Calculated properties

Calculations on Ge at the Al position in AlN (BTE-RTA, T = 300 K, q = -1, n_def = 1e20 cm⁻³, carrier-phonon scattering not included) with HSE06 (partly with r2SCAN force constants) + T-matrix and Boltzmann transport (remark: the same calculation in r2SCAN missed its lab check on dopants that give free carriers; the defect's scattering is probably a little low) yield a frequency below which phonons carry 50% of the heat of 5.7 THz and a phonon MFP Λ at κ_cum/κL = 50% of 59 nm.
With r2SCAN + T-matrix and Boltzmann transport, we obtain for Li on Al's site in α-Al2O3 (R-3c) (charge -2, no free-carrier scattering, 1e20 defects/cm³, 300 K, relaxation-time approximation) (remark: this method missed its lab check on dopants that give free carriers; the defect's scattering is probably a little low) a frequency below which phonons carry 50% of the heat of 4.5 THz and a phonon MFP Λ at κ_cum/κL = 50% of 62 nm.
Calculations on H at the C position in 4H-SiC (P63mc) (4H polytype, quasi-cubic (k) C site, charge +1, H relaxed off the site, no free-carrier scattering, 1e20 defects/cm³, 300 K, relaxation-time approximation) with PBEsol (partly with r2SCAN force constants) + T-matrix and Boltzmann transport (remark: the same calculation in r2SCAN missed its lab check on dopants that give free carriers; the defect's scattering is probably a little low; from a small supercell, whose images affect the defect strongly; rough, as an atom is too loosely held to be harmonic) yield a frequency below which phonons carry 50% of the heat of 2.6 THz and a phonon MFP Λ at κ_cum/κL = 50% of 360 nm.
Calculations on F on O's site in MgO (Fm-3m) (charge +1, no free-carrier scattering, 1e20 defects/cm³, 300 K, relaxation-time approximation) with HSE06 (partly with r2SCAN force constants) + T-matrix and Boltzmann transport (remark: the same calculation in r2SCAN missed its lab check on dopants that give free carriers; the defect's scattering is probably a little low) yield a frequency below which phonons carry 50% of the heat of 6.1 THz and a phonon MFP Λ at κ_cum/κL = 50% of 39 nm.